Simulation summary

* B8 magnesium telluride (11-24): r2SCAN+rVV10 surface energy 0.5 J/m2
* tetragonal beryllium silicate (Be2SiO4) in I-42d: r2SCAN mean linear thermal expansion at 300 K in the full quasi-harmonic approximation by r2SCAN 3.9 10⁻⁶/K, share of the positive part of the expansion at 300 K that modes with a negative Grüneisen parameter cancel, by r2SCAN 1 %, ratio of the lattice thermal conductivity to the linear expansion at 300 K in r2SCAN 22.46 MW/m; vs lab value: Be2SiO4 (phenacite, R-3): linear thermal expansion coefficient = 6.4 10⁻⁶/K
* HfSnO4 in Cmmm, temperature: 300, grain: 20, mass of: Sn, mass: 178.5: Boltzmann equation in PET-MAD, on a structure that the potential relaxed and DFT didn't, with Sn's mass set to 178.5 share of the lattice thermal conductivity that is tunnelling between modes at 300 K by the Boltzmann equation in a learned potential, with one element's mass changed 0.65 %, share of the heat-carrying phonons' scattering that is by four-phonon collisions at 300 K by the Boltzmann equation in a learned potential, with one element's mass changed 3.6 %, free path beyond which half of the heat is carried at 300 K by the Boltzmann equation in a learned potential, with one element's mass changed 67.3 nm, lattice thermal conductivity along a at 300 K by the Boltzmann equation in a learned potential, with one element's mass changed 26.67 W/(m K), lattice thermal conductivity along b at 300 K by the Boltzmann equation in a learned potential, with one element's mass changed 27.13 W/(m K), lattice thermal conductivity along c at 300 K by the Boltzmann equation in a learned potential, with one element's mass changed 43.72 W/(m K)
* cubic AgCsSiTe3 in P213, temperature: 300: r2SCAN+rVV10 lattice thermal conductivity along c at 300 K by the Boltzmann equation in r2SCAN 0.20 W/(m K)
* cubic In2Cs2O3 in P213: r2SCAN+rVV10 density 5.72 g/cm³, energy above competing phases 30 meV/atom, cohesive energy 3.74 eV/atom
* tetragonal Pd2IrTh in P4/mmm, spin-orbit: if heavy: the bands' velocities (r2SCAN, with PBEsol's spin-orbit correction) plasma energy in r2SCAN, with any correction for spin-orbit coupling 4.09 eV
* triclinic GeTe2S8O18F6 in P-1: HSE06+D3 energy of formation -1.3 eV/atom
* GaAlSb2 in R3m: r2SCAN+rVV10 lattice thermal conductivity in its best direction at 300 K by the Boltzmann equation in r2SCAN 41.33 W/(m K)
* Ba3HfTa2Se9 in P63/mmc: r2SCAN+U theoretical least direct gap 0.69 eV
* orthorhombic HgLi2Te2 (1 1 0) in Fdd2: r2SCAN+rVV10 surface energy 0.3 J/m2
* tetragonal FeMo8Ta (3 1 2) in P4/m: r2SCAN surface energy 3.1 J/m2
* hexagonal AlGaTe2 in P63mc, carriers: electrons: a thermal average over PBEsol's bands (fitted to HSE06's, with spin-orbit coupling) electrons' conductivity mass on HSE06's bands 0.345 mₑ
* LiGaAs4 in F222: r2SCAN+rVV10 with independent particles and G0W0's gap, at long wavelengths long-wave birefringence by independent particles 0.528, long-wave refractive index by independent particles 3.36
* monoclinic Hg2AsP3 in Pc: r2SCAN+rVV10 shear modulus 29 GPa, Young's modulus 75 GPa
* orthorhombic TiCdN2 in Pna21: r2SCAN volume 14 Å³/atom
* Pb3CdTe4 in Pm-3m: r2SCAN+rVV10 volume 33 Å³/atom